First-principles data

With r²SCAN, we obtain for C2 Co11 Mn7 (#84) a modulus of elasticity in shear of 92.7 GPa and an E-modulus of 240 GPa. Calculations on LiAl(CO3)2·10H2O (#2) with r²SCAN+rVV10 yield a modulus of elasticity in shear of 12.4 GPa and an E-modulus of 32.4 GPa. Calculations on S2 Te1 (#164) with r²SCAN+D4 yield a modulus of elasticity in shear of 20 GPa and an E-modulus of 48 GPa. Calculations on Fe2 Rh3 Sn3 Ti3 (#44) with r²SCAN yield a modulus of elasticity in shear of 62 GPa and an E-modulus of 164 GPa.